Computed values

Q: What does HSE give for AuCoInNi$_{5}$ (Immm) (remark: doubtful: it includes the strain energy of another functional's geometry)?
A: The mixing energy relative to Ni$_{5}$AuIn$_{2}$ and Ni$_{5}$AuCo$_{2}$ in the I4/mmm structure is 7.149 meV atom⁻¹.